ZnPd₃Ni in Cmmm, No. 65 / r2SCAN (remark: the magnetic order is undecided) / largest atom-resolved magnetic moment: 1.02 Bohr magnetons / saturation magnetization: 0.23 T / absolute DOS spin polarization at EF: 37 % / E(lowest non-FM order) − E(FM): 4 meV per magnetic atom
GaCo₂Y₆ in Immm, No. 71 / r2SCAN / largest atom-resolved magnetic moment: 1.16 Bohr magnetons / saturation magnetization: 0.00 T / absolute DOS spin polarization at EF: 0.0 % / E(lowest non-FM order) − E(FM): -2 meV per magnetic atom
CoCuRbF₆ in C2/c, No. 15 / r2SCAN / largest atom-resolved magnetic moment: 2.97 Bohr magnetons / saturation magnetization: 0.00 T / E(lowest non-FM order) − E(FM): -93 meV per magnetic atom
Sm2CoCrO6 in P21/m / r2SCAN (remark: 4f moments left out) / largest atom-resolved magnetic moment: 2.31 Bohr magnetons / saturation magnetization: 0.00 T / E(lowest non-FM order) − E(FM): -21 meV per magnetic atom
MnTcO3 in Pnma / r2SCAN+U / largest atom-resolved magnetic moment: 4.17 Bohr magnetons / saturation magnetization: 0.00 T / E(lowest non-FM order) − E(FM): -152 meV per magnetic atom
TiMnLiCl₆ in P312, No. 149 / r2SCAN+U+rVV10 / largest atom-resolved magnetic moment: 4.47 Bohr magnetons / saturation magnetization: 0.00 T / E(lowest non-FM order) − E(FM): -0.7 meV per magnetic atom
W2Br3Cl3 in Pmma / r2SCAN+U+rVV10 / largest atom-resolved magnetic moment: 1.98 Bohr magnetons / saturation magnetization: 0.00 T
MnVO3 in P-1 / r2SCAN+rVV10 / largest atom-resolved magnetic moment: 3.89 Bohr magnetons / saturation magnetization: 0.00 T / E(lowest non-FM order) − E(FM): -12 meV per magnetic atom
MnLi₃H₆ in P2₁/c, No. 14 / r2SCAN / largest atom-resolved magnetic moment: 1.53 Bohr magnetons / saturation magnetization: 0.30 T / E(lowest non-FM order) − E(FM): 4.5 meV per magnetic atom
FeY₂KO₅ in Immm, No. 71 / r2SCAN+U / largest atom-resolved magnetic moment: 3.85 Bohr magnetons / saturation magnetization: 0.00 T / E(lowest non-FM order) − E(FM): -120 meV per magnetic atom
YNiPt2 in P63/mmc / r2SCAN / largest atom-resolved magnetic moment: 0.84 Bohr magnetons / saturation magnetization: 0.16 T / absolute DOS spin polarization at EF: 36 % / E(lowest non-FM order) − E(FM): 8.9 meV per magnetic atom
Fe₂BiLaO₆ in R3, No. 146 / r2SCAN+rVV10 / largest atom-resolved magnetic moment: 3.78 Bohr magnetons / saturation magnetization: 0.00 T / E(lowest non-FM order) − E(FM): -318 meV per magnetic atom